ordered Mg₀.₂Cd₀.₈Te [I4̄m2] | r²SCANh | calculated minimum direct band gap: 1.972 eV
Mg₂YN [R3̄m] | r2SCAN | enthalpy of formation: -0.37 eV per atom
Au₂Ga₂Te₃Se [C2], under biaxial strain of -1.2% in the (001) plane | SevenNet-l3i5 (machine-learned potential) | energy difference ΔE with respect to the unstrained lattice: 1.268 meV atom⁻¹ | average in-plane normal stress (+ tensile, − compressive): -0.560 GPa
ScGa2AlN4 [Amm2] | HSE06 | calculated E_g: 3.65 eV
Pb₃SnS₂Se₂ [R3̄m] | HISS+SOC | calculated minimum direct band gap: 0.196 eV
B₂NP [P4̄m2] | PBEsol+D4 | elastic constant C13: 131.6 GPa | elastic constant C33: 486.5 GPa | elastic constant C44: 244.2 GPa | isotropic Poisson ratio (VRH): 0.159 | empirical Vickers hardness estimate: 32.53 GPa | polycrystalline longitudinal sound velocity: 12.72 km s⁻¹
EuMn₂P₂ [P3̄m1] | r2SCAN | D(E) averaged from about 0.2 eV below to about 0.2 eV above E_F: 0.793 states/eV per atom | spin polarization near E_F: 35.15 % | highest spin magnetic moment among all atomic sites: 6.845 μB
KIrSe₂ [R3̄m] | r2SCAN | lattice constant a: 3.880 Å | c-axis lattice parameter: 21.11 Å | volumetric mass density: 7.046 g/cm^3 | ⟨d_NN⟩: 2.711 Å
Fr₂CuAgSO₃ [Cm] | PBEsol | electron effective mass: 1.25 m₀
Si₇C [P4̄m2], under biaxial strain of -1.6% in the (110) plane | LAK | V/N: 17.2 Å³/atom
HfZrSi₂O₈ [I4̄], under biaxial strain of -2.4% in the (001) plane | HSE06 | calculated minimum direct band gap: 6.527 eV
La₂CoRhSi₆ [Amm2] | MACE-MPA-0 (machine-learned potential) | polycrystalline shear modulus in the Voigt-Reuss-Hill approximation: 63.16 GPa | E_VRH: 162.1 GPa | largest normal-mode wavenumber at the simulation cell's Brillouin-zone center: 361.2 cm^-1 | energy relative to the composition-weighted average of LaCoSi₃ and LaRhSi₃ in their I4mm forms: 1.141 meV atom⁻¹ | isotropic Poisson ratio (VRH): 0.283 | polycrystalline longitudinal sound velocity: 6.037 km s⁻¹
Al4La [I4/mmm] | LDA | enthalpy of formation: -0.19 eV per atom; vs measured: Al4La (β'): formation enthalpy = -176 kJ/mol
PtAuAgZn [P4mm] | HSE03+SOC | D(E) averaged from about 0.2 eV below to about 0.2 eV above E_F: 0.238 states/eV per atom | mean Fermi velocity ⟨v_F⟩: 11.56 10⁵ m/s
Sc3IrGa2AlGe2 [Amm2] | r2SCAN | electron-phonon coupling strength λ: 0.268 | mean free path l_e of conduction electrons at 300 K: 8.361 nm
Sc₃Zr [Pm3̄m] | rev-vdW-DF2 | enthalpy of formation: 0.03 eV per atom
BaAg₂ [P6/mmm] | MACE-MPA-0 (machine-learned potential) | min. optical phonon freq. at Γ (imag. as negative): 66.64 cm^-1
Fr₄ZnP₂ [R3̄m] | PET-MAD-S 1.6 (machine-learned potential) | incompressibility: 17 GPa
SnGe [P-6m2], -2% uniaxial strain along [0001] | optPBE-vdW | D(E) averaged from about 0.2 eV below to about 0.2 eV above E_F: 0.059 states/eV per atom | energy difference ΔE with respect to the unstrained lattice: 3.983 meV atom⁻¹ | σ (uniaxial, tension positive): -2.070 GPa
cubic BaFeO₃ [Pm3̄m], at 1.5 GPa | r2SCAN (remark: without LO-TO splitting) | highest-frequency Γ mode without LO–TO splitting: 455 cm^-1
RbCu3SSe [P3m1] | PBEsol | V/N: 25.2 Å³/atom
In₄Ga₃N₃As₄ [R3m] | PBEsol | D(E) averaged from about 0.4 eV below to about 0.4 eV above E_F: 0.104 states/eV per atom
aluminum sulfide [Pbcn] | GLLB-SC | calculated minimum direct band gap: 4.833 eV; vs measured: Al2S3 (α, P61): band gap = 4.1 eV (300 K)
AgMgInSe₃ [Cm] | PBEsol | Debye temperature from elastic wave velocities: 185.1 K
K2TlGaSe6 [Cm] | HSE06 | V/N: 30.6 Å³/atom
CaCd₂ZnS₄ [R3m] | PET-MAD-S 1.6 (machine-learned potential) | V/N: 25.1 Å³/atom
ScInSb₂S₆ [R3m], (0001) biaxial strain, ε_∥ = +3%, ε_⊥ = 0 | optB88-vdW | calculated E_g: 0.66 eV
Mg₄Te₅O₃ [R3] | PBEsol (remark: doubtful: the cell and its end members may not have kept one structure) | energy relative to the composition-weighted average of MgO₂ and MgTe₂ in their Pa3̄ forms: 40.11 meV atom⁻¹
AgNi₂InSb [P3m1] | PET-OMat-S (machine-learned potential) | elastic constant C44: 42.01 GPa | isotropic Poisson ratio (VRH): 0.329 | polycrystalline longitudinal sound velocity: 4.195 km s⁻¹ | S-wave velocity of the polycrystalline material: 2.120 km s⁻¹ | Debye temperature from elastic wave velocities: 272.7 K
BaCdO₂ [R3̄m] | PBEsol | calculated E_g: 1.50 eV
TaTiVSi6 [Fmm2] | N12 | enthalpy of formation: -0.66 eV per atom
ScSF [P4/nmm] | PET-OMat-S (machine-learned potential) | V/N: 14.0 Å³/atom